Calculated properties

GeSiO4(001) slab [P21/c], t_film = 4.7 Å; PBEsol; EA: 4.00 eV
TiZrP2Cl2, Bi_Ti defect in a sheet, sublattice concentration 1/6; r2SCAN (remark: doubtful); EA: 5.59 eV
CuPt-ordered InAlP2 [R3m], (11-20) surface, 8.0 Å film; HSE06@PBE; EA: 3.84 eV
ilmenite-type zinc metatitanate(0001) slab, t_film = 9.2 Å; HSE06; EA: 2.66 eV
zinc-blende cadmium sulphide(110) slab, t_film = 6.2 Å; PBEsol; EA: 4.12 eV; vs lab value: CdS (P63mc): electron affinity = 4.5 eV (approximate value)
InGa2P3 [Cmc21], (110) surface, 11.6 Å film; HSE06@PBE; EA: 3.55 eV
Pb4S2SeTe(100) slab [C2/m], t_film = 21.1 Å; r2SCAN; EA: 4.31 eV
silica(010) slab [Pna21], t_film = 10.7 Å; r2SCAN; EA: 3.82 eV; vs lab value: SiO2 (amorphous): electron affinity = 0.9 eV (300 K, approximate)